Simulation summary

r²SCAN gives a Zn atom (bonded to 4 O; 2.69 Å from the defect) at an O vacancy holding one H (charge -1; as H on metal; the missing O was bonded to 2 In and 2 Zn; nearest metals In at 1.7 Å, In at 2.1 Å, Zn at 2.3 Å, Zn at 2.3 Å and In at 3.2 Å) in amorphous InGaZnO_x (In/Ga/Zn molar ratio 4/2/3) (remark: such values missed their lab check; a learned potential made the glass; metals trap two of the electrons, and in HSE06 such forms are almost never as stable as charge +1) a QCC C_Q for Zn-67 of 26.1 MHz and an EFG asymmetry parameter η of 0.67.